With DFT-HSE06, we obtain for interstitial Ni in monoclinic HfO2 in P21/c (charge -1, spin 1/2, about C1 symmetry, nucleus: Hf with 7 O at 2.06 to 2.32 Å and 1 Ni at 2.56 Å, 2.56 Å from the atom with the most spin) (remark: hardly checked against measurements for such a metal; this charge is never the stable one; the orbital term is left out, and may be large; the isotropic part lacks core polarization) an isotropic ¹⁷⁷Hf hyperfine coupling a of 15.6 MHz and an axial ¹⁷⁷Hf hyperfine coupling b (A∥ = a + 2b) of 3.72 MHz.
Calculations on an O atom (in C4H11HfO3; bonded to H and Hf; accepting an H bond from O) of the adsorbed product of the step O-Hf(OEt)3* + H2O → O-Hf(OH)(OEt)2* + EtOH (earlier: Hf(OEt)4 monomer binds at O-H and loses OEt as EtOH) on SiO₂(101) (α-cristobalite, single SiOH: 4.9 nm⁻²) (adsorption density 0.61 nm⁻²) with r2SCAN ΔSCF on r2SCAN+rVV10 geometries (remark: not checked against measurements; the product may have lower forms) yield a core-level O 1s binding-energy shift (relative to O bonded to 2 H in gaseous H2O) of -2.28 eV, an initial-state part of the O 1s shift (relative to O bonded to 2 H in gaseous H2O) of 0.25 eV and a final-state (screening) part of the O 1s shift (relative to O bonded to 2 H in gaseous H2O) of -2.53 eV.
With scalar-relativistic CCSD(T), we obtain for a pair of neutral Ar and Cr atoms in vacuum (lowest electronic state found, head-on collision, vs. center-of-mass energy) (remark: not checked against measurements; less sure, as one determinant describes the pair poorly) a distance of closest approach (at 10 eV) of 1.537 Å.
Calculations on the gas-phase ligand exchange MoOCl4 + AlI3 → MoOCl3I + AlClI2 with PW6B95-D3(BJ)//ωB97X-D3(BJ) (remark: not checked against measurements) yield a reaction enthalpy at 298 K of -13.0 kJ/mol.
With PBEsol on rescaled r2SCAN geometries, we obtain for a pair of substitutional W and S atoms on the Cu sublattice of Cu in Fm-3m (108-site supercell, pair separation 5.02 Å, ideal site separation 5.05 Å, 1 common host neighbor) (remark: the same calculation in r2SCAN missed its lab check on indium's pairs in Cu and Ag; the interaction reaches far, so further shells and periodic images may matter) a binding energy (positive if they attract) of 0.116 eV.
Calculations on CF3C(O)CC(CF3)O adsorbed on Al-terminated θ-CuAl2(001) with r2SCAN+rVV10//rev-vdW-DF2 (remark: the same calculation in rev-vdW-DF2 missed its lab check) yield a formation energy (against H2O(g), CH4(g), HF(g) and H2(g)) of 7.97 eV.
With DD-PBE0, we obtain for oxygen vacancy in amorphous In–Ga–Zn–O (In:Ga:Zn = 5:1:6) (remark: a learned potential made the glass; not checked against measurements; leaves out sites that trap nothing; some of its traps are shallow in r2SCAN, and may ionise in a larger cell) a standard deviation over sites of the transition level (+2/0) of 0.35 eV, a standard deviation over sites of the transition level (+2/0, after any downhill hop at each charge) of 0.35 eV and a standard deviation over sites of the transition level (+2/0, with both charges kept at one site) of 0.31 eV.
Calculations on ZrBr₂ in R-3 with optB88-vdW//rev-vdW-DF2 (remark: not checked against measurements; has imaginary modes; open d shells are described poorly without a U) yield a harmonic enthalpy of formation at 298 K (from solid Zr and Br2 gas at 1 bar) of -1.539 eV/atom.
With RPBE//rev-vdW-DF2, we obtain for HI(ads) + O(ads) → OH(ads) + I(ads) on Ni/Si-terminated NiSi(111) (remark: not checked against measurements) a reaction energy (each species adsorbed separately) of -1.53 eV.
With LAK on r2SCAN geometries, we obtain for an O atom (neighbours Zn at 2.02 Å (which has 4 O), In at 2.20 Å (6 O), In at 2.23 Å (5 O), In at 2.31 Å (6 O); 2.59 Å from the defect) at an O vacancy holding one H (charge -1; as H on metal; the missing O was bonded to 2 In and 2 Zn; nearest metals In at 2.0 Å, Zn at 2.0 Å, In at 2.5 Å, Zn at 2.8 Å and Ga at 3.6 Å) in amorphous InGaZnO4 (remark: such values missed their lab check; a learned potential made the glass; it may ionize in a larger cell; metals trap two of the electrons, and in HSE06 such forms are almost never as stable as charge +1) a quadrupole coupling C_Q of ¹⁷O of 1.62 MHz and a field-gradient asymmetry η of 0.65.
Calculations on the reaction Si-H* + AsH3 → Si-AsH2* + H2 on (110) face of silicon in which every outermost atom carries one hydrogen atom (supercell area 1.25 nm², p_gas = 10 Pa) with transition-state theory on r2SCAN+rVV10 (remark: this method missed its lab check on sticking probabilities) yield a log10 of the net rate per site in s⁻¹, ignoring competing reactions (150 °C) of -21.0, a log10 of the net rate per site in s⁻¹, ignoring competing reactions (250 °C) of -16.7, a log10 of the net rate per site in s⁻¹, ignoring competing reactions (350 °C) of -13.7 and a log10 of the net rate per site in s⁻¹, ignoring competing reactions (450 °C) of -11.5.
Calculations on polar orthorhombic (Pca21) ZrO₂ with Zn on 3.12% of the cation sites and compensating vacancies on 1.56% of the O sites ((111) thin film under +2% biaxial strain, one quasirandom Zr₃₁ZnO₆₃ supercell) with DFT-PBEsol (remark: not checked against measurements) yield a mean static permittivity (at fixed strain) of 29.6, a static permittivity normal to the film (at fixed strain) of 28.7, a mean optical permittivity of 5.45, a static permittivity along the long axis a (at fixed strain) of 23.5, a static permittivity along b (at fixed strain) of 32.0 and a static permittivity along the polar axis c (at fixed strain) of 33.2.